First-principles data

We ran PBEsol on an unsupported 0.42-nm-thick nanosheet with (110) faces, made of Pt [Fm-3m] (d = 3 ML, current parallel to [001], T = 300 K) (remark: not checked against measurements) and found that its ballistic conductance per unit width at E − E_F = -0.2 eV is 8.09 G₀/nm, its ballistic conductance per unit width at E − E_F = -0.1 eV is 8.78 G₀/nm, its ballistic conductance per unit width at E − E_F = +0.1 eV is 8.28 G₀/nm and its ballistic conductance per unit width at E − E_F = +0.2 eV is 7.54 G₀/nm.